First-principles data

- iron cobalt boride FeCoB [Fmmm]: DFT-PBE formation energy from the elements -0.3 eV/atom
- strontium phosphide Sr₃P₄ [Fdd2]: DFT-PBE formation energy from the elements -1.0 eV/atom
- calcium magnesium boride CaMgB₈ [Pmn2₁]: DFT (LDA) (remark: doubtful: it includes the strain energy of another functional's geometry) formation energy from the elements -0.2 eV/atom
- molybdenum zirconium niobium nitride Mo₃ZrNb₂N₆ [P3m1]: PET-OMat-S (machine-learned potential) formation energy from the elements -0.7 eV/atom
- cobalt platinum nickel silicide CoPt₃Ni₄Si₈ [Pm]: DFT (LDA) (remark: doubtful: it includes the strain energy of another functional's geometry) formation energy from the elements -0.6 eV/atom
- Ga5AlSb6 [P3m1]: DFT-PBE formation energy from the elements -0.2 eV/atom
- anti-Ruddlesden–Popper Ba4As2O [I4/mmm]: DFT-PBEsol formation energy from the elements -1.5 eV/atom
- PdCo₃GeSi₃ [Pm]: LAK (remark: doubtful: it includes the strain energy of another functional's geometry) formation energy from the elements -0.1 eV/atom
- intermetallic NiAu₂Sn [F4̄3m]: DFT-PBE formation energy from the elements 0.0 eV/atom
- Mn₂PAs [P6̄m2]: DFT-PBEsol formation energy from the elements -0.3 eV/atom
- platinum indium telluride Pt₈In₂Te [P4/mmm]: DFT-PBE (remark: doubtful: it includes the strain energy of another functional's geometry) formation energy from the elements -0.3 eV/atom
- Mg7HgSe6Te2 [Amm2]: r²SCAN+D3(BJ) (remark: doubtful: it includes the strain energy of another functional's geometry) formation energy from the elements -1.2 eV/atom
- Ta₂Nb₂CN₃ [P6̄m2]: AM05 (remark: doubtful: it includes the strain energy of another functional's geometry) formation energy from the elements -0.9 eV/atom
- cadmium manganese vanadium oxide CdMn₃V₄O₁₂ [C2/m]: PBE+U formation energy from the elements -2.2 eV/atom
- intermetallic Th₃Cd₅ [Cmcm]: DFT-r2SCAN formation energy from the elements -0.1 eV/atom
- rhodium cobalt lead phosphide Rh₄CoPb₂P [Pbam]: DFT-PBE formation energy from the elements 0.0 eV/atom